Computed values

1. TaNiSi (100) surface (Pnma), film thickness 6.2 Å: HSE06 calculated E_gap 0.00 eV
2. Rh3Pt5 (C2), point defect V_Pt⁰ (next to 6 Pt and 6 Rh), 32-atom cell, Pt-rich growth conditions: r2SCAN+SOC (remark: doubtful: it includes the strain energy of another functional's geometry) defect formation energy 1.14 eV
3. wolframite-type zinc tungstate: DD-r2SCANH calculated largest Eg near the Fermi energy 5.048 eV, calculated energy gap between occupied and unoccupied states 5.048 eV
4. Mo6BiSe8 (R-3), Br substituting for Se (4-fold site), 1 in 16: LDA (remark: doubtful: the cells may differ in a second way, such as a distortion that only some of them made, so their differences needn't come from the stated change) density of states within about 0.4 eV of the Fermi energy 0.359 states/eV per atom